| formula | system | functional | remark | result |
|---|---|---|---|---|
| interstitial C at the Σ11 (113)[1-10] symmetric tilt grain boundary in fluorite CoSi2 | 1.07 solute atoms per nm² | DFT (PBEsol) | not checked against measurements | E$_{seg}$ at the most stable site vs. the same site type in bulk CoSi$_{2}$ (negative if bound) -0.69 eV |
| a 4-atom Sb cluster on β-Si3N4(10-10) with 4.5 NH2 and 4.5 NH per nm² | unreacted with the surface | r2SCAN+rVV10 | this method missed its lab check | energy of the heaped or upright form relative to the flat-lying form -1.16 eV |
| face-centered cubic Au | indium-vacancy complex (VAu–InAu), in the lowest-lying minimum on its diffusion path | r2SCAN meta-GGA | a rival form or path lies close; the same calculation in PBEsol missed its lab check | lowest eigenvalue of the elastic dipole tensor (positive for lattice expansion) -4.5 eV; middle principal value of the elastic dipole tensor P$_{ij}$ (positive = expands the crystal) -4.3 eV; largest principal value of the elastic dipole tensor (positive for lattice expansion) -4.0 eV |
| Mg at the Σ5 (310)[001] symmetric tilt grain boundary in bcc W | substituting for W, 1.26 solute atoms per nm² | r2SCAN + Landauer transport | this method missed its lab check on pure metals' clean boundaries; may not be converged | solute-induced increase in specific grain boundary resistance 0.22 fΩ m²; resistance–area product (RA) 1.36 fΩ m²; ⟨R⟩, average electron reflection probability 54.1 %; Landauer conductance per unit area 0.3990 ×10¹⁵ S/m² |
| Na and Y co-doped wurtzite ZnO (16.7% and 16.7% of cation sites, respectively) | no applied stress, one SQS realization with cell contents Zn$_{32}$Na$_{8}$Y$_{8}$O$_{48}$ | HSE06 hybrid DFT | the same calculation in r2SCAN+rVV10 missed its lab check | in-plane optical dielectric constant (perpendicular to c) 3.49; ε$_{∞}$,∥ 3.52 |
| gaseous Si(NEt2) | name: (diethylamido)silicon | binary-encounter-Bethe (BEB) theory on G0W0 levels//ωB97X-D3(BJ) | this method missed its lab check | maximum total electron-impact ionization cross section 18.1 Å² |
| the reaction Ru(CH2CHCHCH2)(PhEt)* + O* → Ru(cyclo[C(CHCH3)CHCHCHCHCH])(CH2CHCHCH2)* + OH* on Ru(0001) precovered with 5.0 O per nm² | 1.59 nm² cell, PhEt: ethylbenzene | harmonic transition-state theory on RPBE//rev-vdW-DF2 | a pose with a barely broken bond is lower; an adsorbed state may be short-lived; may be too fast, as any rise to the separated fragments isn't counted | log10 of the forward rate coefficient in s⁻¹ per surface site at 200 °C, for unit coverages of the reactants 3.5; log10 of the forward rate coefficient in s⁻¹ per surface site at 300 °C, for unit coverages of the reactants 5.2; log10 of the forward rate coefficient in s⁻¹ per surface site at 400 °C, for unit coverages of the reactants 6.3 |
| a-SiCN:H with 21 at.% H (modeled as Si$_{46}$N$_{32}$C$_{26}$H$_{28}$) | reaction Si-H + HBr → Si-Br + H2 of one molecule with one Si-H bond, scission of one typical 1.49 Å bond, first shell of attacked Si: 1 H + 1 N + 2 C, of departing H: 1 Si | r2SCAN+rVV10 | the glass is a bond-switching model; this glass's gap and easiest reactions may be those of defects | zero-point vibrational energy correction for the pre-reactive complex with respect to the separated molecule and glass 0.08 eV; zero-point energy correction to the transition-state energy relative to the free gas and the empty glass 0.00 eV; ΔE$_{ZPE}$ for the reaction of the free gas with the empty glass, with the by-product removed to the gas phase -0.09 eV |
| the reaction AlH3(N(CH3)3)* → AlH3* + N(CH3)3* on Al-terminated γ-TiAl(110) precovered with 8.8 Cl per nm² | 1.37 nm² cell | harmonic transition-state theory on optB88-vdW//rev-vdW-DF2 | the same calculation in rev-vdW-DF2 missed its lab check on clean surfaces' barriers; the surface itself rearranges; the layer rearranges into a lower form than its reference; an adsorbed state may be short-lived; it may split as it lands; the layer has a lower arrangement that the search missed; counts from the reactant's rearranged layer; the search may have missed a lower arrangement of the layer; may include a further rebuilding of the surface; the layer is metastable; only an estimate, as no saddle converged; may be too fast, as any rise to the separated fragments isn't counted | log₁₀ of the forward rate constant k$_{f}$ (s⁻¹) at 200 °C 1.9; log₁₀ of the forward rate constant k$_{f}$ (s⁻¹) at 300 °C 4.0; log₁₀ of the forward rate constant k$_{f}$ (s⁻¹) at 400 °C 5.5 |
| clean Ta(110) surface | C atom (in C5H5Ru; bonded to H, 2 C and Ru; one of 5 alike) of the adsorbed product of the step RuCp2 → Ru(C5H5)* + C5H5*, coverage = 0.81/nm2 | PBEsol ΔSCF on r2SCAN+rVV10 geometries | its lab check passed, but had no case like this; the product may have lower forms | C 1s binding energy (referenced to the Fermi level, calibrated to one measured line) 284.35 eV |
| 2H-AlN | iridium substitutional on aluminum (IrAl), charge 0, spin 1, about C3v symmetry, nucleus: Ir with 4 N at 2.06 to 2.07 Å, part of the defect and with the most spin | HSE06 hybrid DFT | transition-metal guests' couplings missed their lab check; the orbital term is left out, and may be large; the isotropic part lacks core polarization; in a test radical the isotropic part was over 25% off the all-electron value | anisotropic ¹⁹³Ir hyperfine constant b (A∥ = a + 2b) -21.2 MHz |
| gas-phase proton-transfer reaction HfCl$_{4}$ + CH$_{3}$CH$_{2}$OH → Hf(CH$_{3}$CH$_{2}$O)Cl$_{3}$ + HCl | - | transition-state theory with Eckart tunneling on PBE0-D3(BJ)//ωB97X-D3(BJ) | the same calculation in ωB97M-V missed its lab check on rates | common logarithm of the high-pressure limiting rate coefficient in cm³ molecule⁻¹ s⁻¹ at 100 °C -13.5; common logarithm of the high-pressure limiting rate coefficient in cm³ molecule⁻¹ s⁻¹ at 200 °C -13.6; common logarithm of the high-pressure limiting rate coefficient in cm³ molecule⁻¹ s⁻¹ at 300 °C -13.7; common logarithm of the high-pressure limiting rate coefficient in cm³ molecule⁻¹ s⁻¹ at 400 °C -13.7 |
| CH dissociation (CH* → C* + H*) on Rh(211) with atomic carbon preadsorbed at 5.6 nm⁻² | 1.07 nm² surface supercell | r2SCAN+rVV10//rev-vdW-DF2 | the same calculation in rev-vdW-DF2 missed its lab check on clean surfaces' barriers; the layer has a lower arrangement that the search missed; the surface itself rearranges; counts from the reactant's rearranged layer; the slab's lower magnetic state isn't used | change in apparent activation energy relative to the clean surface, both measured from the gas phase 0.74 eV |
| interstitial O in the Pt(111) subsurface | oxygen overlayer of 4.2 atoms/nm² (2 per cell), most loosely bound atom at its most stable interstitial site within a depth of 2.15 Å, others left adsorbed | rev-vdW-DF2 | - | Δr$_{max}$ of the host atoms (due to all O in the cell) 0.59 Å; total host strain energy E$_{strain}$ from all O atoms in the cell 1.76 eV |
| SiO2 on Si(001) (model 2) | O atom (bonded to 2 Si at 1.60 to 1.63 Å with an angle of 137°; 2.6 Å from the defect's centre; 1.5 Å into the amorphous SiO2 from the interface) at interstitial H (charge +1; 0.3 Å into the Si from the interface) in a stack | HSE06 ΔSCF | atoms' shifts narrowly missed their lab check; one small model of the interface | ΔBE(O 1s) vs. the interior mean of defect-free amorphous SiO$_{2}$ 0.21 eV |
| bare monoclinic ZrO2(-111) | P atom (bonded to 3 H, and to Zr of the surface) of intact adsorbed PH3, coverage 0.75 per nm² | HSE06 ΔSCF on r2SCAN+rVV10 geometries | its lab check passed, but had no case like this | P 2p3/2 binding energy (referenced to the vacuum level of the adsorbate-free surface, calibrated to one measured line) 136.59 eV |